Simulation summary

Crystal, Space group, Case, Theory, Remark, Result
"clean, dimerized Si₀.₅Ge₀.₅(100) with p(2x2) dimer buckling", -, "surface Ge atom (bonded to 3 Si, and to C of the adsorbate; 0.5 Å below the adsorbate-free surface's top heavy atom) beside intact adsorbed RuCp2, surface coverage 0.82 nm⁻²", r2SCAN on r2SCAN+rVV10 geometries, "one random arrangement of the alloy; partly dissociated, with a bond stretched by over 18%", "Bader charge of Ge (ground state) 0.04 e; Bader charge of Ge (with the core hole, counting its charge) -0.55 e"
reaction Ta((CH3)3CN)(HN(CH3)2)(NH)* → Ta((CH3)3CN)(NH)* + HN(CH3)2* on N-terminated ε-TaN(10-11), -, -, harmonic transition-state theory on optB88-vdW//rev-vdW-DF2, the same calculation in rev-vdW-DF2 missed its lab check on barriers; the saddle is mainly another motion than the bond's breaking, "log10 of the forward rate constant in s⁻¹ (200 °C) -1.0; log10 of the forward rate constant in s⁻¹ (300 °C) 1.5; log10 of the forward rate constant in s⁻¹ (400 °C) 3.3; log10 of the backward rate constant in s⁻¹ (300 °C, per site at unit coverages) 1.6"
F₂ on pristine rutile-type TiO₂(110), -, "coverage 0.87 per nm², reacted: split into 2 × F (on Ti), 1 F-F bond opened", RPBE-D3//r2SCAN+rVV10, not checked against measurements; depends on the slab's thickness; other products may be lower, reactive adsorption energy from the gas (negative if exothermic) -2.91 eV
cubic AlGa₃P₄, "P4̄3m, cubic", "Au on the Al site, atomically ordered alloy", r2SCAN with HSE06 band edges, -, highest stable charge 1 e; lowest stable charge -2 e